BEEF-vdW run on YZrNb₂Ge₂ in P4mm finished: heat of formation = -0.6 eV/atom
r2SCAN+D3(BJ) run on Al₃GaGeSb₂Te in Cm finished: heat of formation = -0.2 eV/atom
HSE06 run on Mn₂AlIn₃ in Fmmm finished: heat of formation = 0.1 eV/atom
SevenNet-0 (machine-learned potential) run on CaGa₂SiPN₃ in Cm finished: heat of formation = -0.6 eV/atom
PBEsol run on Rb₂SeF₆ in Fm3̄m finished: heat of formation = -2.3 eV/atom
vdW-DF2 run on HfZr₄S₃Se₇ in P3m1 finished: heat of formation = -1.5 eV/atom
PBEsol run on ZrAuGe in P6̄m2 finished: heat of formation = -0.6 eV/atom
MS-PBEl run on Ga3AsS2 in Immm finished: heat of formation = -0.2 eV/atom
r2SCAN+D3(BJ) run on Ca₄CdAs in P4/mmm finished: heat of formation = -0.6 eV/atom
HSE06 run on LaIrSb in I4₁md (remark: doubtful: it includes the strain energy of another functional's geometry) finished: heat of formation = -1.0 eV/atom
r2SCAN run on RbK2WS4 in I-42m finished: heat of formation = -1.1 eV/atom
r2SCAN run on Cs2Mg2AsSb in P4mm finished: heat of formation = -0.8 eV/atom
PBEsol run on LiBaN in P4₂/mmc finished: heat of formation = -0.5 eV/atom
PET-OMat-S (machine-learned potential) run on BaCu₃ in R3̄m finished: heat of formation = 0.0 eV/atom
r2SCAN run on GaAlBP₃ in C222₁ finished: heat of formation = -0.4 eV/atom
r2SCAN run on Zr4RhIn in P4/mmm finished: heat of formation = -0.4 eV/atom